triclinic NaC₆H₃O₄N₂·2H₂O (space group P1̄, No. 2) | HSE | computed band-gap energy: 4.35 eV
Na2LiAlH6 (space group Fm-3m) | r²SCAN | computed band-gap energy: 3.37 eV
monoclinic AlFNaO₄P (space group C2/c, No. 15) | HSE | computed band-gap energy: 7.84 eV
orthorhombic NiRh₅Zn₆ (space group Immm, No. 71) | r²SCAN | computed band-gap energy: 0.00 eV
orthorhombic S₃Sc₂ (space group Fddd, No. 70) | HSE | computed band-gap energy: 1.99 eV; vs experiment: band gap 2.8 eV
monoclinic BiScSe₃ (space group P2₁/m, No. 11) | HSE | computed band-gap energy: 1.48 eV
rhombohedral Ca₂O₈Pt₃ (space group R3̄m, No. 166) | HSE | computed band-gap energy: 2.91 eV
V6CoNi (space group Pm-3) | r²SCAN | computed band-gap energy: 0.00 eV
ZrPdSn (space group F-43m) | HSE | computed band-gap energy: 0.66 eV
orthorhombic MnNaO₂ | r²SCAN+U | computed band-gap energy: 2.02 eV
hexagonal CaHgSn (space group P6₃mc, No. 186) | HSE | computed band-gap energy: 0.00 eV
monoclinic Li₂SO₄·H₂O (space group P2₁, No. 4) | HSE | computed band-gap energy: 7.81 eV
orthorhombic F₂KO₂P (space group Pnma, No. 62) | HSE | computed band-gap energy: 7.38 eV
orthorhombic BaCdS₂ (space group Pmc2₁, No. 26), start: HSE06 | GW (G0W0 from HSE06) | computed band-gap energy: 2.95 eV
Pd4CuHg3 (space group P4/mmm) | r²SCAN | computed band-gap energy: 0.00 eV
Rb2K4Zn2O5 (space group P42/mnm) | r²SCAN+rVV10 | computed band-gap energy: 1.87 eV
tetragonal La₂SrTe₄ (space group I4̄2d, No. 122) | HSE | computed band-gap energy: 1.90 eV
CaLa2SnO6 (space group R-3) | HSE | computed band-gap energy: 5.78 eV
tetragonal BaFeO₃ (space group P4/mbm, No. 127) | r²SCAN | computed band-gap energy: 0.00 eV
Na3AlTe3 (space group P21/c) | HSE | computed band-gap energy: 2.87 eV
monoclinic Au₇Pd₃ (space group C2/m, No. 12) | r²SCAN | computed band-gap energy: 0.00 eV
monoclinic Ga₂HgSe₃ (space group P2₁/m, No. 11) | GW (G0W0 from HSE06) | computed band-gap energy: 2.74 eV
hexagonal BaCF₂O₃Zn (space group P6₃/m, No. 176) | r²SCAN | computed band-gap energy: 5.78 eV
triclinic As₃CaNaO₉ (space group P1̄, No. 2) | HSE | computed band-gap energy: 5.15 eV